First-principles data

HSE06 hybrid DFT predicts that HfRu2P2 (I4/mmm) (remark: without LO-TO splitting) has a highest optical phonon frequency at Γ of 558 cm⁻¹.
DFT (PBEsol) predicts that tetragonal ordered BaS0.5Te0.5 (P4/mmm) (remark: without LO-TO splitting) has a highest optical phonon frequency at Γ of 135 cm⁻¹.
HSE06 hybrid DFT predicts that LaZnGa3 (I4mm) has a lowest q = 0 optical phonon frequency ν_opt (minus sign if imaginary) of 47.60 cm⁻¹.
PET-MAD-S 1.6 (machine-learned potential) gives orthorhombic MgBa2P2 (Cmc21) a K0 of 39 GPa.
r2SCAN meta-GGA predicts that V2CSn MAX phase (P63/mmc) has a density of states within about 0.2 eV of the Fermi energy of 0.677 states/eV per atom.
r2SCAN meta-GGA predicts that rhombohedral ordered AlAs0.2Sb0.8 (R3m) (-1.6% isotropic strain within the (0001) plane) has an a-axis length of 4.235 Å, a cell length c of 53.14 Å, a D_calc of 4.205 g/cm³, an average nearest-neighbor distance of 2.588 Å, a shortest center-to-vertex distance in the Al coordination polyhedron of 2.467 Å and a first-shell Al bond distance (max.) of 2.671 Å.
DFT (PBEsol) predicts that scheelite-type barium tungstate (initial space group C2/c) has a ΘD (elastic) of 258.5 K.
PBEsol on HSE06 bands+SOC gives trigonal PbSr2Se3 (P-3m1) an orientation-averaged electron mobility at 300 K of 64.77 cm²/(V s), an electron mobility in the ab plane at 300 K of 79.07 cm²/(V s) and a 300 K electron mobility along the crystallographic c-axis of 36.16 cm²/(V s).
DFT-LDA predicts that monoclinic GaLiSTe (Cc) has a cell volume per atom of 23.4 Å^3/atom.
DFT-LDA gives Ca4BiS2I (I4/mmm) a K0 of 47 GPa.
HSE06+D3(BJ) predicts that trigonal ordered PtSe1.2Te0.8 (P3m1) has a density of states within about 0.4 eV of the Fermi energy of 0.239 states/eV per atom.
r2SCAN meta-GGA gives trigonal WZr2N3 (P-3m1) a D_calc of 9.981 g/cm³, an average nearest-neighbor distance of 2.231 Å, an a-axis length of 3.203 Å, a cell length c of 7.647 Å and a mean bond length between the W site and its 6 nearest neighbours of 2.189 Å.